Computed values

Q: What does HSE06 at r²SCAN's lattice give for Hf on Al's site next to interstitial H in wurtzite AlN (space group P63mc) (charge -1, C1 symmetry)?
A: The average H–Al bond length over 2 bonds to the defect H is 1.808 Å.

Task: estimate the HISS result for a dangling bond on a Ge atom bound to three Si atoms in the vicinity of the unstrained Si<sub>0.75</sub>Ge<sub>0.25</sub>(001)–SiO<sub>2</sub> interface (0.5 Å into the Si0.75Ge0.25 from interface 2, total charge +1, reaction: Ge-H + H on an anion → bare Ge + H2) (remark: one path at one site in one model; may include a change elsewhere in the stack; the same calculation in HSE06 missed its lab check).
Answer: E<sub>IS</sub> relative to isolated DB⁰ + H<sub>2</sub>(g) + h⁺ at the Si<sub>0.75</sub>Ge<sub>0.25</sub> VBM -0.28 eV, ΔE of the transition state vs. lone neutral DB, free H<sub>2</sub> and one hole at E<sub>VBM</sub>(Si<sub>0.75</sub>Ge<sub>0.25</sub>) 0.48 eV and E<sub>FS</sub> relative to isolated DB⁰ + H<sub>2</sub>(g) + h⁺ at the Si<sub>0.75</sub>Ge<sub>0.25</sub> VBM 0.12 eV

Q: What does HSE06 give for Se on the F site in CaF<sub>2</sub> (space group Fm-3m, no. 225) (each chemical potential set to the energy per atom of the pure element) (remark: not checked against measurements)?
A: The E<sub>form</sub> (E<sub>F</sub> at midgap) is 8.29 eV, the lowest-formation-energy charge state at midgap is 0.00 e, the E<sub>f</sub>(q = +3, E<sub>F</sub> = E<sub>VBM</sub>) is -2.03 eV, the E<sub>f</sub>(q = +1, E<sub>F</sub> = E<sub>VBM</sub>) is 4.02 eV, the E<sub>f</sub>(q = 0, E<sub>F</sub> = E<sub>VBM</sub>) is 8.29 eV and the E<sub>f</sub>(q = -1, E<sub>F</sub> = E<sub>VBM</sub>) is 13.37 eV.

Q: What does binary-encounter-Bethe (BEB) theory on G0W0 levels//ωB97X-D3(BJ) give for gaseous W(C6H6)(CO)3 (name: (benzene)tricarbonyltungsten) (remark: not checked against measurements)?
A: The Maxwellian electron-impact ionization rate coefficient at T<sub>e</sub> = 2 eV is 2.1e-15 m³/s, the Maxwellian electron-impact ionization rate coefficient at T<sub>e</sub> = 3 eV is 1.1e-14 m³/s, the Maxwellian electron-impact ionization rate coefficient at T<sub>e</sub> = 5 eV is 5.1e-14 m³/s and the Maxwellian electron-impact ionization rate coefficient at T<sub>e</sub> = 10 eV is 2.2e-13 m³/s.

Task: estimate the optB88-vdW on rev-vdW-DF2 geometries result for an ordered monolayer of the alkyne C12H5F17 (R-C≡CH → RCC* + ½ H2, R = 1H,1H,2H,2H-perfluorodecyl) on pristine Rh(111) (areal density 3.22 nm⁻², 2-molecule supercell) (remark: not checked against measurements; noisy by about 0.05 eV).
Answer: bare-surface work function Φ<sub>0</sub> 5.46 eV

Q: What does PBEsol ΔSCF on r²SCAN+rVV10 geometries give for a C atom (in C12H21O2Ti; bonded to 3 C and Ti; one of 5 alike) of the adsorbed product of the step O-H* + Ti(C5Me5)(OMe)3 → O-Ti(C5Me5)(OMe)2* + MeOH on hydroxylated anatase TiO2(001), with 4.7 terminal OH per nm² (coverage 0.78 per nm²) (remark: its lab check passed, but had no case like this; the real surface's full reconstruction is left out; the product may have lower forms)?
A: The binding energy E<sub>b</sub> of the carbon 1s level with respect to the vacuum level of the surface without adsorbates (calibrated to one measured line) is 289.86 eV.

Task: estimate the r²SCAN+rVV10//rev-vdW-DF2 result for the reaction ScCp2Cl* + SiH3* → ScCp2* + SiH3Cl* on Sc/Si-terminated ScSi(010) (axes c < a < b) (remark: the same calculation in rev-vdW-DF2 missed its lab check).
Answer: E<sub>act</sub> vs. separately adsorbed reactants 1.71 eV

Task: estimate the LAK with a full core hole on r²SCAN geometries result for an O atom (neighbours Ga at 1.86 Å (which has 4 O), In at 2.10 Å (5 O), In at 2.14 Å (6 O)) in non-crystalline In-Ga oxide of metal composition In:Ga = 2:1 (undefected host, quenched structure no. 8, broadening width 1 eV, energies corrected to reproduce the experimental peak in ZnO) (remark: such values missed their lab check; a learned potential made the glass).
Answer: O K-edge onset energy (σ = 0.25 Mb) 531.93 eV, E<sub>centroid</sub> (O K-edge XAS, 528–548 eV) 538.31 eV, 1st peak energy in O K-XANES (of 2 peaks) 534.1 eV and absorption peak position E<sub>peak</sub> at the O K edge (peak 2 of 2) 538.4 eV